potassium ditungstate (K₂W₂O₇) (space group No. 14) | r2SCAN | slope of E_g versus pressure -23.1 meV/GPa | computed volumetric deformation potential of the energy gap 1.20 eV | computed volume deformation potential of the minimum direct band gap 1.44 eV | modulus of hydrostatic compression 52.0 GPa
(NH₄)₂Fe(C₂O₄)Cl₃·2H₂O (space group No. 11) | r2SCAN+U+rVV10 | slope of E_g versus pressure 18.7 meV/GPa | computed volumetric deformation potential of the energy gap -0.13 eV | computed volume deformation potential of the minimum direct band gap -0.06 eV | volume scaling exponent of the magnetic moment 0.00 | modulus of hydrostatic compression 6.8 GPa
silver thioantimonite (Ag₃SbS₃) (space group No. 14) | r2SCAN | slope of E_g versus pressure -112 meV/GPa | computed volumetric deformation potential of the energy gap 3.27 eV | computed volume deformation potential of the minimum direct band gap 2.48 eV | modulus of hydrostatic compression 29.1 GPa
TlBCl₄ (space group No. 114) | r2SCAN+rVV10 | slope of E_g versus pressure -31.7 meV/GPa | computed volumetric deformation potential of the energy gap 0.51 eV | computed volume deformation potential of the minimum direct band gap 0.44 eV | modulus of hydrostatic compression 16.0 GPa
KPbPS₄ (space group No. 62) | r2SCAN+rVV10 | slope of E_g versus pressure -62.9 meV/GPa | computed volumetric deformation potential of the energy gap 1.47 eV | computed volume deformation potential of the minimum direct band gap 1.43 eV | modulus of hydrostatic compression 23.3 GPa
SrLa5F17 (space group Cm) | r2SCAN | slope of E_g versus pressure 30.3 meV/GPa | computed volumetric deformation potential of the energy gap -2.81 eV | computed volume deformation potential of the minimum direct band gap -2.49 eV | modulus of hydrostatic compression 92.8 GPa
NdTeCl (space group No. 129) | r2SCAN+rVV10 (remark: 4f levels left out) | slope of E_g versus pressure -39.3 meV/GPa | computed volumetric deformation potential of the energy gap 2.63 eV | computed volume deformation potential of the minimum direct band gap 2.63 eV | modulus of hydrostatic compression 66.9 GPa
Sb₃AsS₆ (space group No. 36) | r2SCAN+rVV10 | slope of E_g versus pressure -10.6 meV/GPa | computed volumetric deformation potential of the energy gap 0.16 eV | computed volume deformation potential of the minimum direct band gap -0.16 eV | modulus of hydrostatic compression 14.8 GPa